Calculated properties

Q: What does harmonic transition-state theory on optB88-vdW//rev-vdW-DF2 give for Al(CH<sub>3</sub>O)I* dissociation to AlI* + CH<sub>3</sub>O* on Al<sub>3</sub>Ta(110)-Al (remark: the same calculation in rev-vdW-DF2 missed its lab check on barriers; the surface itself rearranges; the saddle has no imaginary mode on a rigid slab)?
A: The common logarithm of the rate constant of the back reaction in s⁻¹ per site, at 300 °C and unit coverages is 11.7.

Task: estimate the harmonic transition-state theory on RPBE//rev-vdW-DF2 result for the reaction Mo(CH2CHCH2)Cp(CO)2* + O* → Mo(cyclo[CCHCHCHCH])(CH2CHCH2)(CO)2* + OH* on Mo(111).
Answer: common logarithm of the rate constant of the back reaction in s⁻¹ per site, at 300 °C and unit coverages 4.1

Q: What does harmonic transition-state theory on optB88-vdW//rev-vdW-DF2 give for the bond scission of adsorbed SiI<sub>2</sub>CH<sub>3</sub> that gives CH<sub>3</sub>* and SiI<sub>2</sub>* on Si-terminated WSi<sub>2</sub>(112) with the tetragonal crystal structure (remark: the same calculation in rev-vdW-DF2 missed its lab check on barriers; a pose with a barely broken bond is lower; only an estimate, as no saddle converged)?
A: The common logarithm of the rate constant of the back reaction in s⁻¹ per site, at 300 °C and unit coverages is 0.7.

Task: estimate the harmonic transition-state theory on optB88-vdW//rev-vdW-DF2 result for the reaction Al(C2H5)(acac)* → Al(acac)* + C2H5* on Al/Co-terminated CoAl(110) (acac: acetylacetonate) (remark: the same calculation in rev-vdW-DF2 missed its lab check on barriers).
Answer: common logarithm of the rate constant of the back reaction in s⁻¹ per site, at 300 °C and unit coverages 8.0

Q: What does harmonic transition-state theory on RPBE//rev-vdW-DF2 give for the surface reaction AlHCl_ads → AlH_ads + Cl_ads on single-crystal Rh(111) (remark: the barrier may be far too high, as the path may not begin at the reactant's lowest pose)?
A: The common logarithm of the rate constant of the back reaction in s⁻¹ per site, at 300 °C and unit coverages is 10.8.

Task: estimate the harmonic transition-state theory on RPBE//rev-vdW-DF2 result for loss of a C atom from CNH* to the Si-terminated NiSi<sub>2</sub>(111) surface, leaving NH* + C* (remark: the surface itself rearranges; a lower minimum than the products' lies just after the saddle).
Answer: common logarithm of the rate constant of the back reaction in s⁻¹ per site, at 300 °C and unit coverages 6.0

Q: What does harmonic transition-state theory on optB88-vdW//rev-vdW-DF2 give for the reaction SiBr* → Br* + Si* on Si-terminated hexagonal MoSi2(10-11) (remark: the same calculation in rev-vdW-DF2 missed its lab check on barriers; the surface itself rearranges)?
A: The common logarithm of the rate constant of the back reaction in s⁻¹ per site, at 300 °C and unit coverages is 5.7.

Q: What does harmonic transition-state theory on r2SCAN+rVV10//rev-vdW-DF2 give for the elementary step Al(CH<sub>3</sub>)<sub>3</sub>* + RhF<sub>6</sub>* → Al(CH<sub>3</sub>)<sub>3</sub>F* + RhF<sub>5</sub>* on Al/Rh-terminated RhAl(110) (remark: the same calculation in rev-vdW-DF2 missed its lab check on barriers; further bonds break past the saddle)?
A: The common logarithm of the rate constant of the back reaction in s⁻¹ per site, at 300 °C and unit coverages is -20.5.

Task: estimate the harmonic transition-state theory on RPBE//rev-vdW-DF2 result for the elementary step NiCl<sub>2</sub>* + SiH<sub>3</sub>* → NiCl* + SiH<sub>3</sub>Cl* on Ni/Si-terminated NiSi(111) (remark: further bonds break past the saddle).
Answer: common logarithm of the rate constant of the back reaction in s⁻¹ per site, at 300 °C and unit coverages 11.3

Q: What does harmonic transition-state theory on rev-vdW-DF2 give for the surface reaction SiH<sub>3</sub>Cl(ad) → SiH<sub>2</sub>Cl(ad) + H(ad) on the Si termination of C54-TiSi<sub>2</sub>(111) in the presence of 10.3 preadsorbed Cl atoms per nm² (surface cell area 1.36 nm²) (remark: this method missed its lab check on clean surfaces' barriers; the surface itself rearranges; the layer rearranges into a lower form than its reference; an adsorbed state may be short-lived; the layer has a lower arrangement that the search missed; counts from the reactant's rearranged layer; the top may be too high, as its layer is in a higher form than the reactant's; may include a further rebuilding of the surface)?
A: The common logarithm of the rate constant of the back reaction in s⁻¹ per site, at 300 °C and unit coverages is -0.5.

Task: estimate the harmonic transition-state theory on optB88-vdW//rev-vdW-DF2 result for the breakup of surface-bound Ru(PF<sub>3</sub>) into surface-bound Ru and PF<sub>3</sub> fragments on (0001)-oriented ruthenium predosed with phosphorus to a surface density of 5.9 atoms/nm² (surface cell area 1.02 nm²) (remark: the same calculation in rev-vdW-DF2 missed its lab check on clean surfaces' barriers; the surface itself rearranges; an adsorbed state may be short-lived; the barrier may be too low, as DFT didn't follow the whole path).
Answer: common logarithm of the rate constant of the back reaction in s⁻¹ per site, at 300 °C and unit coverages 4.9

Task: estimate the harmonic transition-state theory on RPBE//rev-vdW-DF2 result for the reaction C2H6* → C2H5* + H* on Si-terminated IrSi(011) (axes b < a < c).
Answer: common logarithm of the rate constant of the back reaction in s⁻¹ per site, at 300 °C and unit coverages 0.6 and base-10 logarithm of the reactive sticking coefficient at 300 °C -14.0